First-principles data

Compound & Symmetry & System & Method & Remark & Result \\
\hline
ZnInGaO4 & R3m & As on Zn's site, ordered model, charge +1, no free-carrier scattering, 1e20 defects/cm³ & r2SCAN + T-matrix and Boltzmann transport & this method missed its lab check on dopants that give free carriers; the defect's scattering is probably a little low; the real, disordered material conducts heat much less well & mean phonon-defect scattering rate (0.5 THz) 0.072 ns⁻¹; mean phonon-defect scattering rate (1 THz) 1.4 ns⁻¹; mean phonon-defect scattering rate (1.5 THz) 13 ns⁻¹; mean phonon-defect scattering rate (2 THz) 150 ns⁻¹; mean phonon-defect scattering rate (3 THz) 66 ns⁻¹; mean phonon-defect scattering rate (4 THz) 72 ns⁻¹ \\
homogeneous gas reaction in which TiF₄ and AlH(CH₃)₂ swap ligands to yield TiHF₃ and Al(CH₃)₂F & - & - & ωB97X-D3(BJ) & - & reaction entropy at 298 K and 1 bar 15.9 J/(mol K); zero-point contribution to the reaction enthalpy 0.8 kJ/mol \\
the gas-phase dissociative ionization e⁻ + PO2I → POI⁺ + O + 2 e⁻ & - & - & ωB97M-V//ωB97X-D3(BJ) & not checked against measurements & thermochemical threshold energy at 0 K 14.51 eV \\
dried non-crystalline SiO₂ with strained, surface-exposed Si and free OH at an areal density of 1.4 nm⁻² & - & Al atom (bonded to 3 Cl, and to O of the surface) of intact adsorbed AlCl3, adsorbate coverage of 0.69 per nm² & r2SCAN ΔSCF on r2SCAN+rVV10 geometries & its lab check passed, but had no case like this; one small patch, and a learned potential made the glass; the surface is metastable, as it has a lower form; its calibration, in a metal, may not carry over; at best metastable, as a reacted form is lower & core-level Al 2p3/2 binding energy (from the vacuum level of the adsorbate-free surface, calibrated to one measured line) 80.85 eV \\
Si-I & - & Ptᵢ, charge +1, spin 1/2, about C2h symmetry, nucleus: Si with 4 Si at 2.32 to 2.58 Å and 1 Pt at 2.39 Å, with the most spin, mean of 2 alike & r2SCAN on HSE06 geometries & probably depends on the cell's size & net spin on the atom (in its Voronoi cell) 0.087 electrons \\
monoclinic HfO₂ & P2₁/c, monoclinic & (Sc_Hf + C_O) complex, C1-symmetric defect at the 3-fold O site, q = +2 & RPBE at r2SCAN's lattice & - & bond length C-O (the shortest at the defect) 1.376 Å \\
pristine Ru(0001) & - & tetrakis(dimethylamido)hafnium adsorbed on a full inhibitor layer of hexamethyldisilazane (bound by SiMe3(NHSiMe3) → Si2C6H18N* + ½ H2; 1.9 per nm²), in-plane cell area 1.57 nm², pressure of the gas 10 Pa & transition-state theory on rev-vdW-DF2//r2SCAN+rVV10 & not checked against measurements; with estimated vibrations & log10 of the equilibrium fractional coverage by the intact molecule, ignoring reactions (250 °C) -11.0 \\
pristine W(110) & - & reaction HfCp(NMe2)3 → Hf(C5H5)(NMe2)2* + NMe2* (HfCp(NMe2)3 = (cyclopentadienyl)tris(dimethylamido)hafnium) at a full inhibitor layer of HCOOH (bound by HCOOH → CHO2* + ½ H2; 7.4 per nm²), less one molecule per cell,, in-plane cell area 1.48 nm², pressure of the gas 10 Pa & transition-state theory on r2SCAN+rVV10 & not checked against measurements; from a constrained structure, not a true saddle; the final products' energy is unknown; the inhibitors move aside, over an unknown barrier; with estimated vibrations & log10 of the net rate per site in s⁻¹, ignoring competing reactions (150 °C) -38.8; log10 of the net rate per site in s⁻¹, ignoring competing reactions (250 °C) -32.7; log10 of the net rate per site in s⁻¹, ignoring competing reactions (350 °C) -28.6 \\